Computed values

(111) Pd2Rb surface [Fd-3m, cubic] | r2SCAN+rVV10 | work function 2.25 eV